We ran r2SCAN+rVV10 on Sr3Ga2N4 (space group Pnna) and found that its volume is 16.0 Å3/atom.

We ran HSE06 on ordered In0.5Al0.5Sb (space group P-4m2) and found that its calculated minimum vertical gap between the valence and conduction bands is 1.27 eV and its bandgap calculated with spin–orbit coupling (SOC) is 1.03 eV.

When Zr3TiN (space group C2/m) is calculated with PBEsol, the ΔEf is -0.78 eV atom⁻¹.

We ran r2SCAN+U on Ca4Fe3CrO10 (space group P2_1/c) and found that its net spin moment is 0.00 μ_B/atom.

We ran r2SCAN on Ca4Hg3Sb (space group Im-3m) and found that its ΔEf is -0.75 eV atom⁻¹.

When MnVO4 (space group C2/c) is calculated with HSE06, the calculated minimum vertical gap between the valence and conduction bands is 2.69 eV.

When Sr2Zn3Ge (space group Fmmm) is calculated with r2SCAN+rVV10, the volume is 24.2 Å3/atom.

When the (100) face of YAg8 (space group I4/mmm) is calculated with r2SCAN, the workfunction is 4.25 eV.

When alpha-CuV2O6 is calculated with r2SCAN+rVV10, the net spin moment is 0.00 μ_B/atom.

We ran RPBE on the (110) face of ThCu4Zn2 (space group I4/mmm) and found that its ΔE_H (RPBE) is -0.406 eV, its CO adsorption energy using the revised PBE functional of Hammer, Hansen and Nørskov is -1.37 eV and its DFT-RPBE adsorption energy of atomic hydrogen minus that of CO is 0.96 eV.

When Pb3Bi2Te6 (space group R-3m) is calculated with r2SCAN+rVV10, the calculated density is 7.86 g/cm^3, the E_compound − E_competing phases is 3 meV atom⁻¹ and the cohesion energy is 3.04 eV atom⁻¹.

When LaO(O2) (space group Cmcm) is calculated with HSE06, the volume is 13.5 Å3/atom.